First-principles data

r²SCAN predicts that a suspended 0.58 nm diameter [001]-oriented nanowire of HfSi2 (Cmcm) (6 atoms per unit cell, composition Hf2Si4) has a share of the bulk's bonds lost in the ideal cut (bonds of up to 3.23 Å) of 38 % and a share of undercoordinated atoms in the ideal cut of 100 %. r²SCAN gives a suspended 1.05 nm diameter [110]-oriented nanowire of PtAl2 (Fm-3m) (21 atoms per unit cell, composition Al14Pt7) a share of the bulk's bonds lost in the ideal cut (bonds of up to 3.07 Å) of 26 % and a share of undercoordinated atoms in the ideal cut of 76 %. r²SCAN gives a suspended 0.6 nm diameter [110]-oriented nanowire of HfN (Fm-3m) (8 atoms per unit cell, composition Hf4N4) a share of the bulk's bonds lost in the ideal cut (bonds of up to 2.7 Å) of 33 % and a share of undercoordinated atoms in the ideal cut of 100 %. r²SCAN predicts that a free-standing 2.05 nm diameter [100] nanowire of TaP (I41md) (70 atoms per repeat, as Ta35P35) has a share of the bulk's bonds lost in the ideal cut (bonds of up to 3.03 Å) of 11 % and a share of undercoordinated atoms in the ideal cut of 33 %. r²SCAN predicts that a suspended 1.57 nm diameter [100]-oriented nanowire of TiSi2 (Fddd) (axes chosen so that a < b < c, 66-atom Ti22Si44 repeat unit) has a share of the bulk's bonds lost in the ideal cut (bonds of up to 3.06 Å) of 16 % and a share of undercoordinated atoms in the ideal cut of 50 %.